Simulation summary

- β-Si<sub>3</sub>N<sub>4</sub>(0001) covered with NH<sub>2</sub> (6.0 nm⁻²) and NH (6.0 nm⁻²), band of the antisymmetric C-H stretch of CH3 bonded to N (the 2nd highest in wavenumber of 3 such; one mode per cell) at the reacting site after the step N-H* + HfCp(NMe2)3 → N-Hf(C5H5)(NMe2)2* + HNMe2, supercell cross-section 1.5 nm²: rev-vdW-DF2 (remark: not checked against measurements; the product may have lower forms) integrated IR absorption intensity per cell, polarised along the surface normal 0.1 km/mol
- alpha-cristobalite SiO<sub>2</sub> (101) surface carrying 4.9 × 10¹⁴ single silanols/cm², band of the antisymmetric C-H stretch of CH3 bonded to N (the lower in wavenumber of 2 such; 3 modes per cell) at the reacting site after the step O-Hf(C5H5)(NMe2)2* → O-HfH(C5H5)(NMe2)* + MeN=CH2 (earlier: HfCp(NMe2)3 binds at O-H and loses NMe2 as HNMe2), supercell cross-section 1.6 nm²: rev-vdW-DF2 (remark: not checked against measurements; the product may have lower forms) integrated IR absorption intensity per cell, polarised along the surface normal 4.8 km/mol
- otherwise H-covered Ge(001)-2×1, with its top layer of Si, band of the Si-H stretch of SiH bonded to two Ge (one mode per cell) at the reacting site after the step Cl* + H* → HCl(g) (with both atoms from the first of two neighbouring top atoms that aren't dimerised (SiH-Cl and SiH-H); each site atom also has an outer H), 2.6 nm² cell: PBEsol (remark: not checked against measurements; the product may have lower forms; rough, from few k-points) IR intensity per cell summed over both in-plane directions 1.1 km/mol
- clean Ru(0001), band of the B-F stretch of F bonded to B and Ru (one mode per cell) at the reacting site before the step F* + BF2* → BF3 (earlier: BF3 dissociates at its bond to F), supercell cross-section 1.0 nm²: r2SCAN+rVV10 (remark: not checked against measurements) integrated IR absorption intensity per cell, polarised along the surface normal 41 km/mol
- dimerized Si(100) slab (2×1 reconstruction, one terminal H per dimer atom), band of the antisymmetric C-H stretch of CH3 bonded to Al (4 modes per cell) at the reacting site after the step Si-H* + AlMe3 → Si-AlMe2* + CH4, supercell cross-section 1.2 nm²: rev-vdW-DF2 (remark: not checked against measurements; the product may have lower forms) integrated IR absorption intensity per cell, polarised along the surface normal 11 km/mol
- hydroxylated β-Ga<sub>2</sub>O<sub>3</sub>(010) surface with 5.8 terminal and 5.8 bridging OH groups per nm², band of the O-H stretch of hydrogen-bonded OH bonded to two Ga (the highest in wavenumber of 4 such; 2 modes per cell), supercell cross-section 1.4 nm²: rev-vdW-DF2 (remark: not checked against measurements) integrated IR absorption intensity per cell, polarised along the surface normal 64 km/mol
- amorphous InGaZnO<sub>4</sub> surface with 6.9 OH groups per nm², band of the O-H stretch of hydrogen-bonded OH bonded to In and Zn (one mode per cell), supercell cross-section 1.2 nm²: rev-vdW-DF2 (remark: not checked against measurements; one small patch, and a learned potential made the glass) integrated IR absorption intensity per cell, polarised along the surface normal 9.1 km/mol
- hydroxylated (-111) face of monoclinic-phase ZrO<sub>2</sub> with bridge-bonded OH at an areal density of 4.5 nm⁻², band of the symmetric Mo-O stretch of O bonded to Mo and Zr (mixed with the skeletal bend at Zr bonded to seven O; one mode per cell) at the reacting site after the step O-H* + MoO2Cl2 → O-MoO2Cl* + HCl, supercell cross-section 1.3 nm²: PBEsol (remark: not checked against measurements; the product may have lower forms) integrated IR absorption intensity per cell, polarised along the surface normal 46 km/mol
- AlN(10-10) with 1 ML NH<sub>2</sub> atop surface Al and 1 ML H atop surface N (one per site), band of the rock of NH2 bonded to Al (mixed with the Al-N stretch of NH2 bonded to Al; 4 modes per cell) at the reacting site before the step N-H* + Hf(NMe2)4 → N-Hf(NMe2)3* + HNMe2, supercell cross-section 0.9 nm²: r2SCAN+rVV10 (remark: not checked against measurements; less sure, as it couples to atoms that were held) integrated IR absorption intensity per cell, polarised along the surface normal 38 km/mol
- H/diamond(111) (one H on each outermost C), band of the bend of CH bonded to three C (mixed with the motion of the slab's own bonds; 8 modes per cell) at the reacting site before the step C-H* + SiMe3(NMe2) → C-SiMe3* + HNMe2, supercell cross-section 0.9 nm²: PBEsol (remark: not checked against measurements) integrated IR absorption intensity per cell, polarised along the surface normal 0.0 km/mol
- hydroxylated α-Al<sub>2</sub>O<sub>3</sub>(0001) surface with 15.3 bridging OH groups per nm², band of the symmetric Al-O stretch of O bonded to two Al and Hf (mixed with the Hf-O stretch of O bonded to two Al and Hf; skeletal bend at Al bonded to six O; one mode per cell) at the reacting site after the step O-H* + Hf(OMe)4 → O-Hf(OMe)3* + MeOH, supercell cross-section 1.4 nm²: PBEsol (remark: not checked against measurements; the product may have lower forms; less sure, as it couples to atoms that were held) integrated IR absorption intensity per cell, polarised along the surface normal 130 km/mol
- OH-covered monoclinic HfO<sub>2</sub>(-111) (2.3 terminal OH nm⁻², 2.3 bridging OH nm⁻²), band of the antisymmetric deformation of CH3 bonded to N (4 modes per cell) at the reacting site after the step O-H* + SiMe2(NMe2)2 → O-SiMe2(NMe2)* + HNMe2, supercell cross-section 1.3 nm²: r2SCAN+rVV10 (remark: not checked against measurements; the product may have lower forms) integrated IR absorption intensity per cell, polarised along the surface normal 13 km/mol
- Si<sub>0.5</sub>Ge<sub>0.5</sub>(100)-(2×1) at 1 ML H coverage (one H on each dimer atom), band of the Ge-H stretch of GeH bonded to Ge and two Si (one mode per cell) at the reacting site after the step Si-H* + MoO2Cl2 → Si-MoO2Cl* + HCl, supercell cross-section 1.2 nm²: rev-vdW-DF2 (remark: not checked against measurements; one random arrangement of the alloy; the product may have lower forms) integrated IR absorption intensity per cell, polarised along the surface normal 12 km/mol
- amorphous Ta2O5 with 4.7 OH per nm², band of the bend of OH bonded to Ta (the 2nd highest in wavenumber of 3 such; 2 modes per cell), 1.3 nm² cell: PBEsol (remark: not checked against measurements; one small patch, and a learned potential made the glass) integrated IR absorption intensity per cell, polarised along the surface normal 71 km/mol
- otherwise H-covered 3C-SiC(001)-2×1, band of the Si-H stretch of SiH bonded to two C and Si (one mode per cell) at the reacting site before the step C2H2(g) → C2H2* (at the two atoms of one dimer (bare Si and bare Si)), 1.5 nm² cell: rev-vdW-DF2 (remark: not checked against measurements) integrated IR absorption intensity per cell, polarised along the surface normal 6.8 km/mol
- hydroxylated MgO(111), with 13.1 bridging OH per nm², band of the O-H stretch of weakly hydrogen-bonded OH bonded to three Mg (one mode per cell) at the reacting site after the step O-H* + MoO2Cl2 → O-MoO2Cl* + HCl, 0.9 nm² cell: rev-vdW-DF2 (remark: not checked against measurements; the product may have lower forms) integrated IR absorption intensity per cell, polarised along the surface normal 61 km/mol